clean W(110) surface, reaction [C2H5S]* + Hf(NMe2)4 → NMe2* + [C2H5S]Hf(NMe2)3 (Hf(NMe2)4 = tetrakis(dimethylamido)hafnium) at a full inhibitor layer of diethyl disulfide (bound by Et2S2 → 2 C2H5S*; 2.7 per nm²), less one molecule per cell,, in-plane cell area 1.48 nm², pressure of the gas 10 Pa by transition-state theory on rev-vdW-DF2//r2SCAN+rVV10 (remark: not checked against measurements; an unconfirmed saddle; with estimated vibrations) -> log10 of the net rate per site in s⁻¹ at 150 °C, ignoring competing reactions -8.9, log10 of the net rate per site in s⁻¹ at 250 °C, ignoring competing reactions -7.6, log10 of the net rate per site in s⁻¹ at 350 °C, ignoring competing reactions -7.4
clean TiN (100) facet, reaction C8H11O2Si* + H2 → C8H12O2Si + H* at a full inhibitor layer of trimethoxy(phenyl)silane (bound by SiPh(OMe)3 → SiC8H11O2* + CH3O*; 1.1 per nm²), in-plane cell area 1.78 nm², pressure of the gas 10 Pa by transition-state theory on r2SCAN+rVV10 (remark: this method missed its lab check on layers' densities and losses; its electronic state is in doubt; other bonds change too) -> log10 of the rate coefficient for desorption of the gaseous product in s⁻¹ at 250 °C 11.5, decadic logarithm of the reaction probability per incident molecule at 250 °C -24.1
amorphous Al2O3 with 7.2 OH/nm², reaction Ru(dmpd)2 → Ru(dmpd)* + dmpd* (Ru(dmpd)2 = bis(2,4-dimethylpentadienyl)ruthenium), in-plane cell area 2.22 nm², pressure of the gas 10 Pa by transition-state theory on optB88-vdW//r2SCAN+rVV10 (remark: r2SCAN+rVV10 missed its lab check on sticking probabilities; a higher saddle may lie on the way; an approximate top, which may be no true saddle; one patch of a glass that a learned potential made; other bonds change too; the slab has a lower form; with estimated vibrations) -> common logarithm of the forward reaction rate coefficient (per second, from the adsorbed state) at 250 °C -14.6
bare Ru(0001), reaction [C3H3N2]* + Ru(tmm)(CO)3 → [C3H3N2]Ru(tmm)(CO)2* + CO (Ru(tmm)(CO)3 = tricarbonyl(trimethylenemethane)ruthenium) at a full inhibitor layer of imidazole (bound by imidazole → C3H3N2* + ½ H2; 4.4 per nm²), 1.57 nm² cell, gas at 10 Pa by transition-state theory on r2SCAN+rVV10 (remark: not checked against measurements; a spectator ligand has slipped on or left its metal; an unconfirmed saddle; the top may be a constrained point on the way into the layer; with estimated vibrations) -> log10 of the prefactor of the reaction from the adsorbed state in s⁻¹ at 250 °C 12.5, common logarithm of the forward reaction rate coefficient (per second, from the adsorbed state) at 250 °C -1.4
amorphous HfO2 with 6.7 OH per nm², reaction [C8H17S]* + HfCp(NMe2)3 → NMe2* + [C8H17S]Hf(C5H5)(NMe2)2 (HfCp(NMe2)3 = (cyclopentadienyl)tris(dimethylamido)hafnium) at a full inhibitor layer of 1-octanethiol (bound by OctSH + OH* → C8H17S* + H2O; 4.2 per nm²), less one molecule per cell,, 1.19 nm² cell by r2SCAN+rVV10 (remark: not checked against measurements; one patch of a glass that a learned potential made) -> energy of the adsorbed products relative to the separated reactants -0.46 eV
amorphous SiO2 with 4.1 OH/nm², reaction O-H* + Ru(EtCp)2 → O-Ru(EtCp)* + EtCpH (Ru(EtCp)2 = bis(ethylcyclopentadienyl)ruthenium) at a full inhibitor layer of (dimethylamino)dimethyl(octyl)silane (bound by SiMe2(nOct)(NMe2) + H* → SiC10H23* + C2H7N; 2.8 per nm²), less one molecule per cell,, surface cell area 1.45 nm² by ωB97M-V//r2SCAN+rVV10 (remark: not checked against measurements; one patch of a glass that a learned potential made; the reference layer relaxed to a lower form; the slab has a lower form) -> energy of the adsorbed products relative to the separated reactants 0.91 eV
clean Mo(110) surface, reaction Ta(NtBu)(NMe2)3 → C10H26N4Ta* + H* (by C-H scission; Ta(NtBu)(NMe2)3 = (tert-butylimido)tris(dimethylamido)tantalum) at a full inhibitor layer of aniline (bound by aniline → C6H6N* + ½ H2; 2.6 per nm²), in-plane cell area 1.54 nm², pressure of the gas 10 Pa by transition-state theory on optB88-vdW//r2SCAN+rVV10 (remark: not checked against measurements; an unconfirmed saddle; with estimated vibrations) -> common logarithm of the forward reaction rate coefficient (per second, from the adsorbed state) at 250 °C -6.4
clean Cu(111) surface, reaction [C6H5N]H* + AlH3(NMe3) → [C6H5N]AlH2(NMe3)* + H2 (AlH3(NMe3) = trihydrido(trimethylamine)aluminium) at a full inhibitor layer of aniline (bound by aniline → C6H6N* + ½ H2; 5.4 per nm²), in-plane cell area 1.48 nm², pressure of the gas 10 Pa by transition-state theory on r2SCAN+rVV10 (remark: not checked against measurements; from a constrained structure, not a true saddle; the final products' energy is unknown; with estimated vibrations) -> log10 of the net rate per site in s⁻¹ at 150 °C, ignoring competing reactions -48.7, log10 of the net rate per site in s⁻¹ at 250 °C, ignoring competing reactions -39.4, log10 of the net rate per site in s⁻¹ at 350 °C, ignoring competing reactions -33.1
amorphous Si3N4 with 4.3×10¹⁴ cm⁻² NH2 and 4.3×10¹⁴ cm⁻² NH, reaction [C8H17O3P]H* + Hf(NMe2)4 → [C8H17O3P]Hf(NMe2)3* + HNMe2 (Hf(NMe2)4 = tetrakis(dimethylamido)hafnium) at a full inhibitor layer of octylphosphonic acid (bound by OctPO3H2 + NH2* → PC8H18O3* + NH3; 4.3 per nm²), less one molecule per cell,, surface cell area 1.16 nm² by r2SCAN+rVV10 (remark: not checked against measurements; from a constrained structure, not a true saddle; its edge-sharing tetrahedra may be unusually reactive; one patch of a glass that a learned potential made; the reference layer relaxed to a lower form; the slab has a lower form) -> transition-state energy relative to the separated reactants 0.47 eV, barrier height measured from the adsorbed state 1.14 eV
amorphous MoO3 with 4.1 OH per nm² (a model of molybdenum's native oxide), carrying the product of MoOCl4 → MoOCl3* + Cl*, H2 adsorbed, 1.46 nm² cell by r2SCAN+rVV10 (remark: one patch of a glass that a learned potential made; the precursor's own reaction is doubtful) -> shortest distance from the molecule's H to the surface's O 2.99 Å, Bader net charge of the adsorbate 0.00 e